PBEsol ΔSCF on HSE06 geometries run on SiO2/Al0.25Ga0.75N system (polar Al0.25Ga0.75N orientations), Al atom (bonded to 1 O at 1.81 Å and 3 N at 1.90 to 1.93 Å; bonded to the added O; 1.3 Å into the Al0.25Ga0.75N from the interface at the N face (000-1) of Al0.25Ga0.75N) at an N dangling bond (backed by two Al and one Ga) with O in place of the N (charge 0; 1.0 Å into the Al0.25Ga0.75N from the interface at the N face (000-1) of Al0.25Ga0.75N) in a stack (remark: atoms' shifts narrowly missed their lab check; one small model of the interface; the frozen core made Al's shifts 12% off in test molecules) finished: Al 2p binding energy shift with respect to the same atom without the defect = 0.30 eV, initial-state Al 2p binding energy shift relative to the same atom in the defect-free structure = 0.24 eV, final-state contribution to the Al 2p core-level shift relative to the same atom without the defect = 0.06 eV
HSE06 on r2SCAN geometries run on amorphous oxide of In and Zn in the atomic ratio 1:2, In atom (bonded to 6 O; 3.42 Å from the defect) at interstitial H (charge +1; as a hydroxyl; nearest metals Zn at 2.3 Å, In at 2.5 Å, In at 2.6 Å, In at 2.8 Å and In at 2.9 Å) (remark: such values missed their lab check, which had only other elements; a learned potential made the glass) finished: nuclear quadrupole interaction constant C_Q(¹¹⁵In) = -149 MHz
harmonic transition-state theory on optB88-vdW//rev-vdW-DF2 run on SiH3N(CH3)2* → SiH2N(CH3)2* + H* step on Ni-terminated δ-Ni2Si(100), indexed with b < a < c, at an Cl precoverage of 5.7 nm⁻², slab area 1.05 × 10⁻¹⁴ cm² per cell (remark: the same calculation in rev-vdW-DF2 missed its lab check on clean surfaces' barriers; the layer rearranges into a higher form than its reference, and a lower one may exist; may be too fast, as any rise to the separated fragments isn't counted) finished: log10(reaction probability per collision from the gas) at 300 °C, site blocking by the layer ignored = 0.0
HSE06 on r2SCAN geometries run on a-InGaZnO (In:Ga:Zn = 10:1:1), O atom (bonded to 3 In and 1 Zn; 3.07 Å from the defect) at an O vacancy with one H 2.5 Å away (charge -1; as H on metal; the missing O was bonded to 3 In and 1 Ga; the metals nearest to the vacant site are Ga at 1.6 Å, In at 2.1 Å, In at 2.2 Å, In at 2.4 Å and In at 3.6 Å) (remark: such values missed their lab check; a learned potential made the glass; the structure isn't a minimum in HSE06; metals trap two of the electrons, and in HSE06 such forms are almost never as stable as charge +1) finished: ¹⁷O quadrupolar coupling constant C_Q = 3.37 MHz
rev-vdW-DF2 run on W(110) (clean), band of the Mo-Cl stretch of Cl bonded to Mo (one mode per cell) at the reacting site before the step MoO2Cl* → MoO2* + Cl* (earlier: MoO2Cl2 dissociates at its bond to Cl), computational cell 1.1 nm² in area (remark: such values missed their lab check in r2SCAN+rVV10; other bonds also changed, which the equation doesn't show) finished: band position (harmonic approximation) = 368 cm⁻¹
optB88-vdW on rev-vdW-DF2 geometries run on clean (100) facet of TiN, ordered monolayer of the alcohol C4H10O (R-OH → RO* + ½ H2, R = butyl), coverage 4.48 molecules nm⁻², 2 per surface cell (remark: this kind of calculation missed its lab check; such changes were mostly too negative; noisy by about 0.05 eV) finished: work-function modification Δϕ due to the coating = 0.31 eV
r2SCAN ΔSCF on r2SCAN+rVV10 geometries run on Ru(0001) (clean surface), C atom (bonded to H, 2 C and Hf; C-C 1.43 to 1.46 Å, C-Hf 2.38 Å) of intact adsorbed Hf(MeCp)2Me(OMe), at a coverage of 0.63/nm² (remark: its lab check passed, but had no case like this; partly dissociated, with a bond stretched by over 18%; at best metastable, as a reacted form is lower) finished: C 1s binding energy (referenced to the Fermi level, calibrated to one measured line) = 283.96 eV
rev-vdW-DF2 run on atomic fluorine adsorbed on iridium (100) (remark: this method missed its lab check on binding energies) finished: harmonic Gibbs free energy of adsorption at 10 Pa and 200 °C = -2.87 eV, harmonic Gibbs free energy of adsorption at 10 Pa and 300 °C = -2.66 eV, harmonic Gibbs free energy of adsorption at 10 Pa and 400 °C = -2.46 eV
PBEsol ΔSCF on r2SCAN+rVV10 geometries run on β-Si3N4(10-10) with 4.5 NH2 and 4.5 NH per nm², surface N atom (bonded to 2 H, and to O of the adsorbate; donating an H bond to N; 0.3 Å above the adsorbate-free surface's top heavy atom) beside reacted O2 (split into O (on Si) and H2NO (with NH2 from the slab, with no bond to the surface)), coverage 0.76 per nm² (remark: its lab check passed, but had no case like this; other products may be lower; less sure, as electrons probably drifted into a level that the hole pulls down) finished: N 1s core ionization energy (relative to the vacuum level of the surface with no adsorbate, calibrated using one experimental peak) = 405.33 eV, N 1s CLS relative to the substrate component = 3.85 eV
HSE06 on r2SCAN geometries run on Ge [Fd-3m], Cu on Ge's site at the 90° Shockley partial, Burgers vector 1/6⟨112⟩, line along ⟨110⟩, glide plane (111), core structure: glide set, with the single-period reconstruction, one defect per 16.1 Å of line (remark: the same calculation in r2SCAN missed its lab check in Si; the clean core has a lower form, which was corrected for; an electronic state is unsure) finished: dislocation binding energy with the Fermi level at the middle of the band gap, positive if attractive, defect charge -2 in the bulk and -1 at the dislocation core = 1.33 eV, defect–dislocation binding energy for q = -1, positive for attraction = 1.36 eV
DFT (PBEsol) run on hydroxylated (101) face of α-cristobalite SiO2 with 4.9 OH nm⁻² present as single silanols, band of the Si-O stretch of OH bonded to Si (one mode per cell) at the reacting site after the step O-H* + RuCp2 → O-Ru(C5H5)* + CpH, computational cell 1.6 nm² in area (remark: not checked against measurements; the product may have lower forms; rough, from few k-points) finished: in-plane infrared intensity I_x + I_y per cell = 230 km/mol
HSE06 hybrid DFT run on 4H-SiC, N–S defect pair (N_i–S_C), 4H phase, net charge 0, total spin 1/2, h site of the C sublattice, approximate point group C1 (remark: this charge is never the stable one) finished: net unpaired spin on all carbon atoms combined = 0.31 electrons, net unpaired spin on all nitrogen atoms combined = 0.00 electrons, net unpaired spin on all sulfur atoms combined = 0.02 electrons, net unpaired spin on all silicon atoms combined = 0.67 electrons
DFT (PBEsol) run on Si(100)-(2×1), with one H on each dimer atom, band of the bend of CH bonded to two C and Ru (mixed with the C-C stretch of CH bonded to two C and Ru; wag of CH2 bonded to two C; the highest in wavenumber of 5 such; one mode per cell) at the reacting site after the step Si-H* + Ru(EtCp)(dmpd) → Si-Ru(EtCp)* + Hdmpd (dmpd = 2,4-dimethylpentadienyl), 1.2 nm² cell (remark: not checked against measurements; the product may have lower forms) finished: surface-normal component of the infrared intensity per cell = 6.4 km/mol
rev-vdW-DF2 run on bare Ag(111), ordered monolayer of the phosphonic acid C6H2F5O3P (R-PO(OH)2 → RPO3H* + ½ H2, R = pentafluorophenyl), 3.47 molecules per nm², 2 per cell (remark: this kind of calculation missed its lab check) finished: height of the monolayer's topmost atom above that of the uncoated surface, excluding hydrogen atoms = 7.7 angstrom
r2SCAN on HSE06 geometries run on monoclinic ZrO2 [P21/c, #14], vacancy–Nb defect pair (v_O–Nb_Zr), charge +2, spin 1/2, on the O site with 3 Zr at a mean 2.09 Å, about C1 symmetry, nucleus: O with 1 Nb at 2.00 Å and 3 Zr at 2.19 to 2.32 Å, 2.0 Å from the atom with the most spin (remark: in a test radical the isotropic part was over 25% off the all-electron value) finished: isotropic hyperfine parameter a for ¹⁷O = -9.03 MHz, ¹⁷O anisotropic HFCC A_aniso (A∥ = A_iso + 2A_aniso) = -4.59 MHz
r2SCAN meta-GGA run on amorphous In-Ga oxide (In:Ga = 1:2), Ga atom (bonded to 4 O; to 5 O without the defect; 2.52 Å from the defect) at interstitial H (charge -1; as a hydroxyl; nearest metals Ga at 2.5 Å, Ga at 2.5 Å, Ga at 2.5 Å, Ga at 2.6 Å and In at 2.8 Å) (remark: such values missed their lab check; a learned potential made the glass; metals trap two of the electrons, and in HSE06 such forms are almost never as stable as charge +1; includes a lasting rearrangement of the glass) finished: ⁷¹Ga NMR quadrupolar coupling parameter C_Q = -14.8 MHz, quadrupolar asymmetry parameter η_Q = 0.40
r2SCAN+rVV10 run on single Mo adatom at an A step (with a square microfacet) of fcc Co(111) (remark: the adatom is metastable, as it's lower once it enters or rearranges the surface; functionals disagree on its spin) finished: adatom energy at the step bottom relative to the terrace = -0.612 eV
DFT (PBEsol) run on Mo [Im-3m, #229], randomly distributed substitutional Nb on Mo sites, 12.0 for every 100 atomic sites of the perfect crystal finished: theoretical density = 10.3 g/cm3, volumetric strain with respect to the ideal crystal with an equal number of sites (error bar of at least 0.5 percentage points) = 1.7 %
r2SCAN meta-GGA run on a-InGaZnO (In:Ga:Zn = 2:1:2), O atom (bonded to 2 In, 1 Ga and 1 Zn; to 1 In, 1 Ga and 1 Zn without the defect; 3.74 Å from the defect) at an O vacancy (charge +2; the missing O was bonded to 2 In, 1 Ga and 1 Zn; nearest metals Ga at 1.6 Å, Zn at 2.1 Å, In at 2.6 Å, In at 2.8 Å and Zn at 3.4 Å) (remark: such values missed their lab check; a learned potential made the glass) finished: ¹⁷O quadrupolar coupling constant C_Q = 2.91 MHz, quadrupolar asymmetry parameter η_Q = 0.77
r2SCAN meta-GGA run on V_O close to an interface of Si(001)/SiO2/Al-doped HfO2, 2.3 Å into the amorphous SiO2 from interface 2, the first interface of SiO2 with HfO2, total charge 0, reaction: Si-Si + H2 → Si-H + H-Si (remark: one path at one site in one model; only H's modes are counted; not checked against measurements) finished: zero-point energy correction to the forward activation energy, with hydrogen = 0.016 eV, ZPE correction to the forward barrier (D) = 0.012 eV, zero-point vibrational energy correction to the reverse activation barrier, ordinary hydrogen (¹H) = -0.119 eV, ΔE_ZPE,rev (D) = -0.084 eV, ZPE(final state) − ZPE(initial state), H isotope = 0.136 eV, ΔE_ZPE (reaction, D) = 0.096 eV
PBE0-D4//rev-vdW-DF2 run on sublimation Ga3(CH2SiMe3)6(N3)3(s) → Ga3(CH2SiMe3)6(N3)3(g) (CH2SiMe3 has SMILES C[Si](C)(C)[CH2-]), crystal of discrete molecules packed in P-1, 2 f.u. in the primitive cell (remark: the same calculation in rev-vdW-DF2 missed its lab check on differences between like compounds) finished: energy of sublimation in the static-lattice approximation = 158.1 kJ mol⁻¹, estimated sublimation enthalpy ΔH_sub at 298 K (static ΔE_sub − 2RT) = 153.1 kJ mol⁻¹, D4 London dispersion contribution to the sublimation energy (no vibrations) = 186.2 kJ mol⁻¹
r2SCAN + T-matrix and Boltzmann transport run on ZnInGaO4 [R3m, #160], Pt at the Ga position, ordered structure, neutral charge state, 2S = 1, defect density 1×10²⁰ cm⁻³, orientationally averaged (remark: this method missed its lab check; leaves out scattering by the defect's spin or reorientation; the real, disordered material conducts heat much less well; probably a little high, from the phonon mesh) finished: relative decrease in lattice thermal conductivity κ_L at 300 K = 35 %, 1/κ_defective − 1/κ_pristine at 300 K = 22 m K/kW
r2SCAN-D4/SMD//B3LYP-D4 with no outer waters run on aqueous conversion of [Ce(C3H2O4)(OH)(H2O)4]⁺ (distorted pentagonal bipyramidal, singlet, ligand bound by 2 carboxyl O) to [CeO(C3H3O4)(H2O)5]⁺ (pentagonal bipyramidal, singlet, ligand bound by 1 carboxyl O, protonated at carboxyl O), balanced by liquid water; ligand, in any protonation state: malonate (remark: not checked against measurements) finished: standard ΔG at 25 °C = 30.8 kJ mol⁻¹
RPBE run on Nb6/Ti(0001), no reaction with the surface (remark: the same calculation in r2SCAN+rVV10 missed its lab check; the slab's magnetism may be an artefact) finished: ΔE(upright or heaped − flat-lying) = -0.23 eV
rev-vdW-DF2 run on adsorbate-free rutile-type SnO2(110), ordered monolayer of the phosphonic acid C7H9O3P (R-PO(OH)2 → RPO3H* + H*, R = benzyl, H* on a surface anion), coverage 4.66 molecules nm⁻², 2 per surface cell (remark: not checked against measurements; sensitive to the slab's thickness; not every molecule is bonded to the surface; a proton has passed between the heads, so the equation gives their average form) finished: grafting energy per molecule from the vapour onto the ungrafted surface (favourable when negative) = -2.81 eV, monolayer formation energy per unit area from the uncoated surface and the gas (negative if favourable) = -13.1 eV/nm²
HSE06 hybrid DFT run on hexagonal La2O3 [P-3m1], Hf on La's site next to Sr on La's site, charge +1, spin 1/2, about C1 symmetry, nucleus: La with 7 O at 2.34 to 2.80 Å, 2.8 Å from the atom with the most spin (remark: a lower, rearranged state exists; the isotropic part lacks core polarization) finished: isotropic HFCC for lanthanum-139 = -20.3 MHz, b(¹³⁹La) (A∥ = a_iso + 2b) = -1.19 MHz
DD-PBE0 on HSE06 geometries run on wurtzite AlN [P63mc], Hf on Al's site next to O on N's site, charge +1, spin 1/2, about C1 symmetry, nucleus: O with 3 Al at 1.86 to 2.02 Å and 1 Hf at 2.13 Å, part of the defect, 2.13 Å from the atom with the most spin finished: isotropic hyperfine parameter a for ¹⁷O = -71.3 MHz, ¹⁷O anisotropic HFCC A_aniso (A∥ = A_iso + 2A_aniso) = -10.2 MHz, C_Q(¹⁷O) = -1.51 MHz, Voronoi spin population of the atom = 0.093 electrons
ωB97M-V/SMD//B3LYP-D4 with 12 explicit outer waters run on the aqueous equilibrium [WO4]²⁻ + C7H6O3 ⇌ [WO2(C7H4O3)(OH)2]²⁻, ligand, in any protonation state: salicylate (remark: not checked against measurements, and ωB97M-V/SMD's mean absolute error on binding constants is 2.5 log units) finished: log K value for the reaction at 25 °C = 6.3, standard Gibbs free energy of reaction at 25 °C = -36.0 kJ mol⁻¹
PBEsol with a finer k-mesh on r2SCAN+rVV10 geometries run on MFM capacitor at V = 0 (film: Pca21 HfO2 (001), both electrodes: Mo (110)), 8 cation planes thick, bcc Mo strained to fit the film, abrupt single-domain model, polarization counted from cubic fluorite, with 1 O added for each outermost cation at its top interface, polarized toward the top interface (remark: not checked against measurements; an energy is sensitive to the k-mesh; includes any change in the interface's reconstruction) finished: uncorrected oxygen incorporation energy at the stoichiometric interface with respect to O2 at 0 K = -4.06 eV per O added
PBEsol (partly with r2SCAN force constants) + T-matrix and Boltzmann transport run on ZnO, interstitial Ni, q = +2, S = 2/2, without phonon–carrier scattering, orientational average (remark: the same calculation in r2SCAN missed its lab check on dopants that give free carriers; the defect's scattering is probably a little low; leaves out scattering by the defect's spin or reorientation) finished: κ_ph (T = 300 K, n_def = 1 × 10¹⁷ cm⁻³) = 46.3 W/mK, lattice component of the thermal conductivity at 300 K with 1 × 10¹⁸ defects per cm³ = 45.9 W/mK, κ_ph (T = 300 K, n_def = 1 × 10¹⁹ cm⁻³) = 42.5 W/mK, κ_L at 300 K with 1 × 10²⁰ defects/cm³ = 28.6 W/mK, lattice thermal conductivity κ_L (300 K, 1e21 defects/cm³) = 12.3 W/mK
DD-RSH-CAM run on wurtzite BeO [P63mc, #186], Pb at the Be position (remark: not converged with the cell's size; spin-orbit coupling matters here, and is left out; the host's gap may be too wide) finished: charge-state transition level (-4/-2) referenced to the VBM = 10.12 eV, charge-state transition level (-4/-2) under the CBM = 1.54 eV
DD-r2SCAN run on MgO, C at the O position, total magnetization (μB): 1 for q = +3, 2 for q = +2, metastable minimum for q = +3 (remark: it has rearranged away from the named sites; one charge is never the lowest (negative U)) finished: charge-state transition level (+2/+3) referenced to the VBM = 2.16 eV, charge-state transition level (+2/+3) under the CBM = 6.46 eV